Computed values

The reaction Hf* + 4 Cl* → Hf vacancy + HfCl4(g) at a top Hf atom (originally bonded to 4 O and 3 Cl) on Cl-covered monoclinic HfO<sub>2</sub>(-111), 9.2 Cl atoms/nm² (1.31 nm^2 surface supercell) was studied in ωB97M-V//r²SCAN+rVV10 (remark: not checked against measurements; includes the strain of a crowded layer; may include a rearrangement of the surface), where its desorption energy (E<sub>des</sub>) of the etch product equals 1.77 eV.

Within HISS, an N-Al2Ga dangling bond near the polar Al<sub>0.25</sub>Ga<sub>0.75</sub>N/Si<sub>3</sub>N<sub>4</sub> interfaces (0.8 Å into the Al0.25Ga0.75N from interface 2, the N face, (000-1), of Al0.25Ga0.75N against Si3N4, total charge 0, reaction: N-H + H′2 → N-H′ + HH′) (remark: one path at one site in one model; an end point may not be fully relaxed; the path dips below its end; not checked against measurements) is found to have an energy of the reaction end point, taking the isolated charge-neutral passivated site plus H<sub>2</sub>(g) as zero of 0.33 eV.

Within r²SCAN-D4//PBE0-D3(BJ), the gas-phase reaction Mg(OiPr)2 + H2O → Mg(OH)(OiPr) + iPrOH (remark: not checked against measurements) is found to have a ΔH_298K for the reaction of 1.4 kJ mol⁻¹.

Within r2SCAN meta-GGA, AuLaSb<sub>2</sub> (space group P4/nmm) (cell and coordinates from the r²SCAN meta-GGA) (remark: without dispersion, so weakly bound layers or chains may lie too far apart) is found to have a ρλ along the a axis at constant λ of 17.9 ×10⁻¹⁶ Ω m², a resistivity–mean free path product for transport along c, constant-λ approximation of 194 ×10⁻¹⁶ Ω m² and a resistivity scaling figure of merit ρλ (constant-λ approximation, from orientation-averaged σ) of 25.7 ×10⁻¹⁶ Ω m².